DFT results

* reaction Ru(hfac)(CO)2* → Ru(hfac)(CO)* + CO* on Ru(0001), hfac: hexafluoroacetylacetonate: harmonic transition-state theory on RPBE//rev-vdW-DF2 log10 of the forward rate coefficient in s⁻¹ at 200 °C 9.8, log10 of the forward rate coefficient in s⁻¹ at 300 °C 10.4, log10 of the forward rate coefficient in s⁻¹ at 400 °C 10.9, log10 of the site-normalized backward rate constant in s⁻¹ at unit coverages, 300 °C 7.1
* conversion of adsorbed MoHO2Br and adsorbed hydrogen into adsorbed MoO2Br and adsorbed H2 on Mo(110): harmonic transition-state theory on r2SCAN+rVV10//rev-vdW-DF2 (remark: the same calculation in rev-vdW-DF2 missed its lab check on barriers) log₁₀(k1/s⁻¹), forward step, per site with θ = 1 for each adsorbed reactant, T = 200 °C 0.5, log₁₀(k1/s⁻¹), forward step, per site with θ = 1 for each adsorbed reactant, T = 300 °C 2.8, log₁₀(k1/s⁻¹), forward step, per site with θ = 1 for each adsorbed reactant, T = 400 °C 4.5, log10 of the site-normalized backward rate constant in s⁻¹ at unit coverages, 300 °C 10.2